We ran DFT-r2SCAN on Ru-99 Moessbauer spectrometry of SrRuAgP [P4/nmm, #129] and found that its isomer shift against Ru metal (Ru) is -0.38 mm/s, its quadrupole coupling (Ru) is 0.48 mm/s, its field gradient Vzz (Ru) is 6.19 ×10²¹ V/m² and its field gradient's asymmetry (Ru) is 0.00. When W7Mo5 [Cmmm, #65] is calculated with DFT-r2SCAN, the interband ε2 (3 eV) is 24 and the interband ε2 (5 eV) is 25. We ran DFT-r2SCAN on HfFeGe [I4/mmm, #139] and found that its site moments (Hf) is -0.05 μB and its site moments (Fe) is 2.77 μB. When ScMgCu2 [P4/mmm, #123] is calculated with DFT-r2SCAN, the nearest neighbours (Sc–Cu) is 2.75 Å and the nearest neighbours (Mg–Cu) is 2.77 Å. When KNbOBr2Cl2 [C2, #5] is calculated with r2SCAN+rVV10, the energy above hull is 5 meV/atom, the cohesive energy is 4.21 eV/atom and the density is 3.48 g/cm³. When La3ONS2 [C2/m, #12] is calculated with DFT-HSE06, the calculated least direct gap is 2.92 eV and the calculated band gap with spin-orbit coupling is 2.91 eV. When ScZr4Ni5Sn5 [R3m, #160] is calculated with DFT-r2SCAN, the unscreened plasma energy of free electrons is 1.38 eV, the least unscreened plasma energy over polarisations is 0.88 eV, the lowest plasmon is 15.25 eV, the sunlight absorbed by an opaque piece is 55 %, the daylight through a 10 nm film is 25 % and the width of hyperbolic range is 0.00 eV. When Na5YMo4O16 [I41/a, #88] is calculated with DFT-r2SCAN, the field gradient Vzz (Y) is -2.01 ×10²¹ V/m², the field gradient's asymmetry (Y) is 0.00, the field gradient Vzz (Mo) is -6.98 ×10²¹ V/m², the field gradient's asymmetry (Mo) is 0.16, the quadrupole coupling size (Mo) is 3.72 MHz and the highest NQR line (Mo) is 1.11 MHz. When Mg5In4 [P63/mcm, #193] is calculated with DFT-r2SCAN, the electrons per atom (filled shells, In 5s) is 1.6, the band centre from the Fermi level (filled shells, In 5s) is -5.28 eV, the electrons per atom (filled shells, In 5p) is 2.9 and the band centre from the Fermi level (filled shells, In 5p) is -2.74 eV. We ran DFT-r2SCAN on Ca8Ga2Sn [C2/m] and found that its net spin moment (with spin-orbit coupling) is 1.60 μB per formula unit. We ran DFT-r2SCAN on In4Sn3 [P21/m, #11] and found that its nearest neighbours (In–In) is 3.02 Å, its nearest neighbours (In–Sn) is 3.02 Å and its nearest neighbours (Sn–Sn) is 3.02 Å. When BaCa2Zn4 [Immm, #71] is calculated with DFT-r2SCAN, the electrons per atom (filled shells, Ba 5p) is 6.0, the band centre from the Fermi level (filled shells, Ba 5p) is -13.83 eV, the electrons per atom (filled shells, Zn 3d) is 10 and the band centre from the Fermi level (filled shells, Zn 3d) is -7.39 eV. When Ni5GeP2 [Immm, #71] is calculated with DFT-r2SCAN, the states at the Fermi level is 0.59 per eV per atom. When AgCu2PuCl8 [P-1, #2] is calculated with r2SCAN+rVV10, the electron density of states mass is 6.5 m_e, the effective density of conduction states at 300 K is 4.2e+20 per cm³, the distance to the next conduction band of its spin is 0.04 eV, the distance to the conduction bottom of the other spin is 1.32 eV, the hole mass is 6.9 m_e and the hole density of states mass is 6.4 m_e. When Li3Ti2V2O8 [C2/m, #12] is calculated with DFT-HSE06, the sizes of the largest moments within atomic spheres (V) is 1.97 μB. When Na2BaThF8 [C2] is calculated with DFT-r2SCAN, the nearest neighbours (Na–F) is 2.23 Å, the nearest neighbours (Th–F) is 2.31 Å and the nearest neighbours (Ba–F) is 2.61 Å. We ran DFT-r2SCAN on Mg2ZrPt3 [P4/mmm, #123] and found that its states at Fermi level with spin-orbit coupling is 0.37 per eV per atom and its cohesive energy with spin-orbit coupling is 5.00 eV/atom. We ran r2SCAN + SOC on Li2In2SiSe6 [Cc] and found that its valence spin splitting is 6 meV, its valence spin splitting coefficient α is 0.12 eV Å and its conduction spin splitting is 0.00 meV. When K3CrO4 [Fmm2] is calculated with r2SCAN+U shifted to the HSE06 gap, the refractive index at long wavelengths is 1.72, the electronic permittivity is 2.97, the refractive index at 589 nm is 1.76, the birefringence at long wavelengths is 0.036, the birefringence at 589 nm is 0.040 and the onset of direct absorption at 1 per μm is 4.10 eV. When IrGe4 [Ccce, #68] is calculated with DFT-r2SCAN, the colour CIELAB (L*) is 77, the colour CIELAB (a*) is 1, the colour CIELAB (b*) is 0.00 and the colour CIELAB (C*) is 1. When the 119Sn Mössbauer spectrum of Mg7Rh2Sn2 [Immm] is calculated with DFT-r2SCAN, the isomer shift against CaSnO3 or SnO2 (Sn) is 1.82 mm/s, the quadrupole splitting (Sn) is -0.64 mm/s, the field gradient Vzz (Sn) is 7.48 ×10²¹ V/m² and the field gradient's asymmetry (Sn) is 0.43. When CaPdIn6 [P4/mmm, #123] is calculated with DFT-r2SCAN, the nearest neighbours (In–In) is 2.75 Å, the nearest neighbours (Pd–In) is 2.78 Å and the nearest neighbours (Ca–In) is 3.52 Å. When Rb2SrSnO4 [I-4, #82] is calculated with DFT-r2SCAN, the hole mass (in the ab plane) is 5.9 m_e and the hole mass (along c) is 31 m_e. When BaIn2Bi [Cmcm] is calculated with r2SCAN+rVV10 (remark: elastically unstable), the elastic constant (C44) is -6.3 GPa, the elastic constant (C55) is 12.2 GPa and the elastic constant (C66) is 16.6 GPa.